Simulation summary

QSGW predicts that antifluorite dimagnesium silicide has a computed band gap Eg of 0.9 eV. Experimentally, Mg2Si (Fm-3m) has a band gap of 0.77 eV (cubic).

DFT-HSE06 gives C16 Ru1 Si15 in I4̄3m a computed band gap Eg of 1.6 eV.

HSEsol gives lead zirconium oxide in I4/m an enthalpy of formation of -2.5 eV/atom.

r2SCAN, quasi-harmonic to first order gives Ga4 Ti2 Zr1 in I4/mmm a mean linear thermal expansion coefficient at room temperature from r2SCAN of 11.2 ppm/K, a r²SCAN mean coefficient of linear thermal expansion (CLTE) between 300 and 1000 K of 11.8 ppm/K, a r2SCAN-calculated mean Grüneisen constant at room temperature of 1.69 and a thermal pressure coefficient αK_T at room temperature calculated with r²SCAN of 4.01 MPa/K.

DFT-r2SCAN predicts that the Au2 Lu2 Sn1 (111) surface in P4/mbm has an E_vac − EF of 3.7 eV.

DFT-r2SCAN predicts that the Rh2 Sn3 (202̄1) surface in P6₃/mmc has a specific surface energy of 1.1 J/m2.

the study of a defect (r2SCAN, against HSE06's band edges) predicts that a Ge dopant on an As site in As4 Be2 Si1 Sn1 in I4̄ has a ΔHf of the defect at EF = E_VBM + Eg/2 in its most favorable growth limit of 0.77 eV.

r2SCAN+rVV10 gives Mg1 S1 Se1 Zn1 in P3m1 an enthalpy of formation of -1.2 eV/atom.

r2SCAN+rVV10 gives Pd2 Te2 Y5 in Cmce (remark: the magnetic order is undecided) a net magnetization of 0.0 μB/atom.

r2SCAN+U+rVV10 gives Mg1 O5 V2 in Cmcm a V/N of 13 Å3/atom.

DFT-r2SCAN predicts that the (211) surface of Ga2GeTe in I-42d has a specific surface energy of 0.6 J/m2.

DFT-r2SCAN predicts that rhombohedral Ca3SiO5 in R3m has a net magnetization of 0.0 μB/atom.

r2SCAN+U gives Ca3InV4(PO4)8 in Cm an enthalpy of formation of -2.7 eV/atom.

DFT-r2SCAN gives Bi1 Cd1 Cl1 S2 in Pnma a computed band gap Eg of 2.3 eV.

HSE06+D3 gives Cd1 Cu1 Ga1 S3 in Cm a computed band gap Eg of 1.6 eV.

G₀W₀@r2SCAN, before the exciton predicts that O4 Sn1 Zr1 in Cmmm has a computed G₀W₀ quasiparticle gap (excitonic effects neglected) of 4.38 eV.

r2SCAN+rVV10 predicts that Hf6 N1 Zr3 in R3̄m has a mass per unit volume of 10.94 g/cm^3, a ΔE vs. competing phases of 25 meV/atom, an E_coh of 6.71 eV/atom and a N(EF) of 0.59 per eV per atom.

DFT-HSE06 gives Cu2 O7 Sr4 in C2/m a computed band gap Eg of 2.1 eV.

DFT-r2SCAN predicts that the lanthanum lutetium oxide (100) surface in Pnma has a semilocal EA of 0.88 eV and a semilocal ionisation potential IP = E_vac − EV of 5.62 eV.

DFT-r2SCAN predicts that the Ba1 Ni4 P4 Sc1 (001) surface in P4/mmm has a hydrogen adsorption energy calculated with the r²SCAN functional of 0.09 eV, a sulfur adsorption energy calculated with the r²SCAN functional of -1.493 eV and a r2SCAN adsorption energy of H relative to that of S of 1.58 eV.

r2SCAN+rVV10 gives Bi2 I1 In1 S4 in C2/m a mass per unit volume of 6.18 g/cm^3, a ΔE vs. competing phases of 13 meV/atom and an E_coh of 3.25 eV/atom.

a search for hops corrected in HSE06 (with a learned potential, which alone relaxed some or all structures) gives inverse spinel dizinc stannate in Imma a HSE06-calculated migration energy Em of H_i along the easiest route of 0.214 eV.

DFT-PBEsol predicts that Cr23C6-type Co₂₀Al₃B₆ has a V/N of 9 Å3/atom.

DFT-r2SCAN gives Zr2CdTl in Cmmm a mass per unit volume of 9.47 g/cm^3, a ΔE vs. competing phases of 6 meV/atom, an E_coh of 3.81 eV/atom and a N(EF) of 0.68 per eV per atom.